Calculated properties

[Al(H2O)6]^3+ + NO3^- <=> [Al(NO3)(H2O)5]^2+ + H2O (aqueous), ligand, in any protonation state: nitrate / ωB97M-V/SMD//B3LYP-D4 with no outer waters (remark: this method missed its lab check; the method's mean absolute error on like measurements is 8.1 log units) / log K for binding at 25 °C 2.5 / standard molar Gibbs energy of reaction at 25 °C -14.1 kJ/mol
the aqueous equilibrium [Ca(H2O)8]²⁺ + NO3⁻ ⇌ [Ca(NO3)(H2O)6]⁺ + 2 H2O, ligand, in any protonation state: nitrate / PBE0-D3(BJ)/SMD//B3LYP-D4 with 12 explicit outer waters (remark: the same calculation in ωB97M-V/SMD missed its lab check; the method's mean absolute error on like measurements is 2.2 log units) / log K for binding at 25 °C 4.7
reaction [Cu(H2O)4]⁺ + CH3S⁻ ⇌ [Cu(CH3S)(H2O)2] + 2 H2O in aqueous solution, ligand, in any protonation state: methanethiolate / PBE0-D3(BJ)/SMD//B3LYP-D4 with no outer waters (remark: the same calculation in ωB97M-V/SMD missed its lab check; the method's mean absolute error on like measurements is 8.8 log units) / log K for binding at 25 °C 22.3
the aqueous equilibrium [CoCl3(H2O)3]⁻ + Cl⁻ ⇌ [CoCl4]²⁻ + 3 H2O / r2SCAN-D4/SMD//B3LYP-D4 with no outer waters (remark: the same calculation in ωB97M-V/SMD missed its lab check; the method's mean absolute error on like measurements is 8.8 log units) / log K for binding at 25 °C 10.6
reaction [Sr(H2O)9]²⁺ + C6H4O2²⁻ ⇌ [Sr(C6H4O2)(H2O)6] + 3 H2O in aqueous solution, ligand, in any protonation state: catecholate / ωB97M-V/SMD//B3LYP-D4 with 12 explicit outer waters (remark: this method missed its lab check; the method's mean absolute error on like measurements is 1.8 log units) / log K for binding at 25 °C 7.6 / standard molar Gibbs energy of reaction at 25 °C -43.4 kJ/mol
reaction [Sn(H2O)5]²⁺ + SO4²⁻ ⇌ [Sn(SO4)(H2O)3] + 2 H2O in aqueous solution, ligand, in any protonation state: sulfate / PBE0-D3(BJ)/SMD//B3LYP-D4 with 12 explicit outer waters (remark: the same calculation in ωB97M-V/SMD missed its lab check; the method's mean absolute error on like measurements is 2.2 log units) / log K for binding at 25 °C 3.4
aqueous-phase ligand substitution [Cd(H2O)7]²⁺ + C2H4NO2⁻ → [Cd(C2H4NO2)(H2O)4]⁺ + 3 H2O, ligand, in any protonation state: glycinate / ωB97M-V/C-PCM//B3LYP-D4 with no outer waters (remark: the same calculation in ωB97M-V/SMD missed its lab check) / log K for binding at 25 °C 16.9
C3H4N2 binding to [Hg(H2O)6]²⁺ in water (giving [Hg(C3H4N2)(H2O)5]²⁺ + H2O), ligand, in any protonation state: pyrazole / r2SCAN-D4/SMD//B3LYP-D4 with 12 explicit outer waters (remark: the same calculation in ωB97M-V/SMD missed its lab check; the method's mean absolute error on like measurements is 1.9 log units) / log K for binding at 25 °C 4.7
the aqueous equilibrium [Sr(H2O)9]²⁺ + C5H7O2⁻ ⇌ [Sr(C5H7O2)(H2O)6]⁺ + 3 H2O, ligand, in any protonation state: acetylacetonate / r2SCAN-D4/SMD//B3LYP-D4 with no outer waters (remark: the same calculation in ωB97M-V/SMD missed its lab check; the method's mean absolute error on like measurements is 8.8 log units) / log K for binding at 25 °C 7.3
NH3 binding to [Pt(H2O)4]²⁺ in water (giving [Pt(NH3)(H2O)3]²⁺ + H2O) / ωB97M-V/C-PCM//B3LYP-D4 with no outer waters (remark: the same calculation in ωB97M-V/SMD missed its lab check) / log K for binding at 25 °C 18.7
reaction [Zn(H2O)6]²⁺ + C2O4²⁻ ⇌ [Zn(C2O4)(H2O)4] + 2 H2O in aqueous solution, ligand, in any protonation state: oxalate / ωB97M-V/C-PCM//B3LYP-D4 with no outer waters (remark: the same calculation in ωB97M-V/SMD missed its lab check) / log K for binding at 25 °C 18.7
formation of [Cu(C2H2N3)2]⁻ from [Cu(C2H3N3)(OH)] and C2H2N3⁻ in aqueous solution with release of H2O, ligand, in any protonation state: 1,2,4-triazole / PBE0-D3(BJ)/SMD//B3LYP-D4 with no outer waters (remark: the same calculation in ωB97M-V/SMD missed its lab check; the method's mean absolute error on like measurements is 8.8 log units) / log K for binding at 25 °C 11.3